Calculated properties

DFT-r2SCAN gives Co$_3$In$_2$ (R-3m) a volume of 15.4 Å³/atom.
DFT-r2SCAN gives Ti$_2$TaC$_3$(010) (Pnma) an adsorption energy of H by r2SCAN of -0.16 eV, an adsorption energy of OH by r2SCAN of -0.399 eV and an adsorption energy of H less that of OH by r2SCAN of 0.24 eV.
DFT-HSE06 gives ZnIn$_2$SnO$_6$ (Ibca) a calculated band gap of 2.64 eV.
r2SCAN+rVV10 predicts that AgInSeS (Cc) has an energy of formation of -0.53 eV/atom.
DFT-HSE06 gives K$_2$CuCl$_5$ (Pnma) a calculated least direct gap of 1.45 eV.
DFT-r2SCAN predicts that Ag8Cu8Hg8MnGe7S32 (I-4) has a density of 5.53 g/cm³, an energy above competing phases of 23 meV/atom, a cohesive energy of 3.19 eV/atom and a states at Fermi level of 0.14 per eV per atom.
DFT-r2SCAN gives MgCd$_2$Se$_3$(132) (Imm2) a surface energy of 0.43 J/m2.
r2SCAN+rVV10 gives CdZnGa4S8 (P-4) a volume of 21.5 Å³/atom.